DFT results

A substitutional zinc impurity at the aluminum site (ZnAl) in orthorhombic YAlC [Cmcm] (1-in-12 replacement) was studied in r2SCAN meta-GGA, where its density of states within about 0.4 eV of the Fermi level equals 0.127 states/eV per atom.

A substitutional tin impurity at the niobium site (SnNb) (4-fold site) in tetragonal Nb3Si2 [P4/mbm] (1-in-18 replacement) was studied in HSE06 hybrid DFT, where its density of states within about 0.4 eV of the Fermi level equals 0.409 states/eV per atom.

Within HSE06 hybrid DFT, a neutral gold-on-bismuth antisite defect (AuBi) in cubic AuNiBi [F-43m] (24-atom supercell) is found to have a density of states within about 0.4 eV of the Fermi level of 0.351 states/eV per atom.

A substitutional tungsten impurity at the niobium site (WNb) (next to 4 Mo and 4 Rh) in orthorhombic Nb4Mo3Rh [Pmmm] (1-in-16 replacement) was studied in HSE12, where its density of states within about 0.4 eV of the Fermi level equals 0.422 states/eV per atom.

Within optB88-vdW, a substitutional titanium impurity at the manganese site (TiMn) (6-fold site) in tetragonal Mn5NiS8 [I-4m2] (1-in-10 replacement) is found to have a density of states within about 0.4 eV of the Fermi level of 0.542 states/eV per atom, a spin polarisation near the Fermi level of -43.27 %, a net spin moment of the cell of 7.026 μB and a largest spin moment on one atom of 3.537 μB.

monoclinic SnPt2STe3Se2 [Cm] was studied in r2SCAN+D3(BJ), where its density of states within about 0.4 eV of the Fermi level equals 0.204 states/eV per atom.

Within HSE06+D3(BJ), a substitutional antimony impurity at the selenium site (SbSe) (site 2 of 4) in 6R-tantalum diselenide [R3m] (1-in-16 replacement) is found to have a density of states within about 0.4 eV of the Fermi level of 0.416 states/eV per atom.

monoclinic RhCuSe4 [P2/m] was studied in r2SCAN meta-GGA, where its density of states within about 0.4 eV of the Fermi level equals 0.227 states/eV per atom.

Within vdW-DF-C09, a substitutional phosphorus impurity at the sulfur site (PS) (site 1 of 3) in a sheet of FeNb2S6 (1-in-18 replacement) (remark: doubtful: the cell's symmetry or starting geometry may have kept it from a lower structure) is found to have a density of states within about 0.4 eV of the Fermi level of 0.431 states/eV per atom, a spin polarisation near the Fermi level of -50.79 %, a net spin moment of the cell of 6.591 μB and a largest spin moment on one atom of 2.303 μB.

Within DFT (PBEsol), a substitutional chlorine impurity at the nitrogen site (ClN) in ε-tantalum nitride [P-62m] (1-in-18 replacement) is found to have a density of states within about 0.4 eV of the Fermi level of 0.229 states/eV per atom.

A substitutional indium impurity at the molybdenum site (InMo) in hexagonal Mg2Mo3O8 [P6_3mc] (1-in-6 replacement) was studied in DFT (PBEsol), where its density of states within about 0.4 eV of the Fermi level equals 0.168 states/eV per atom.

cubic IrRhCuSi [F-43m] was studied in OFR2, where its density of states within about 0.4 eV of the Fermi level equals 0.431 states/eV per atom.

A substitutional molybdenum impurity at the cobalt site (MoCo) in trigonal Co2AlSi2 [P-3m1] (16.7% Mo-doped) was studied in mTASK, where its density of states within about 0.4 eV of the Fermi level equals 0.439 states/eV per atom.

Within r2SCAN meta-GGA, Sn substituting for Si in Zr3GeSi [C2/m] (1 in 6) is found to have a density of states within about 0.4 eV of the Fermi level of 0.685 states/eV per atom.

rhombohedral MnIn2SnO6 [R-3] was studied in r2SCAN+rVV10 (remark: not the ground state), where its density of states within about 0.4 eV of the Fermi level equals 0.137 states/eV per atom, its spin polarisation near the Fermi level equals 98.41 % and its largest spin moment on one atom equals 4.402 μB.

Ca substituting for Pt in WPt2 [Immm] (5.56% Ca) was studied in r2SCAN meta-GGA, where its density of states within about 0.4 eV of the Fermi level equals 0.561 states/eV per atom.

Within DFT-LDA, a substitutional niobium impurity at the zirconium site (NbZr) in cubic HfZrAl4 [F-43m] (1-in-4 replacement) is found to have a density of states within about 0.4 eV of the Fermi level of 0.415 states/eV per atom.

Within HSE06 hybrid DFT, a substitutional gold impurity at the zinc site (AuZn) (12-fold site) in cubic Zr3Zn3N [Fd-3m] (1-in-12 replacement) is found to have a density of states within about 0.4 eV of the Fermi level of 0.527 states/eV per atom.

Within DFT-LDA, cubic MgScAu2 [Fm-3m] is found to have a density of states within about 0.4 eV of the Fermi level of 0.534 states/eV per atom.

Within r2SCAN+SOC, trigonal HfPd3Ga2 [P-3m1] is found to have a density of states within about 0.4 eV of the Fermi level of 0.423 states/eV per atom.

Within DFT (PBEsol), Pt3Al [P4/mbm] is found to have a density of states within about 0.4 eV of the Fermi level of 0.536 states/eV per atom.

A substitutional bromine impurity at the oxygen site (BrO) (4-fold site) in orthorhombic lanthanum titanium trioxide [Pnma] (1-in-24 replacement) was studied in BEEF-vdW, where its density of states within about 0.4 eV of the Fermi level equals 0.614 states/eV per atom.

Within r2SCAN meta-GGA, orthorhombic FeRuCo8Cu6 [Fmmm] is found to have a density of states within about 0.4 eV of the Fermi level of 0.584 states/eV per atom, a spin polarisation near the Fermi level of -51.33 % and a largest spin moment on one atom of 2.991 μB.

Within HISS, Ti substituting for Nb in Ta5NbRh2 [P-4m2] (1 in 4) is found to have a density of states within about 0.4 eV of the Fermi level of 0.375 states/eV per atom.